Calculated properties

Crystal; Symmetry; Case; Theory; Result
tetragonal MgAg₂In₃; P4̄m2, tetragonal; spin-orbit: if heavy; linear response in r²SCAN; electron-phonon coupling parameter λel-ph 0.42
tetragonal Zr₂Ga (001); I4/mcm, tetragonal; -; DFT (r2SCAN); work function Φ 4.5 eV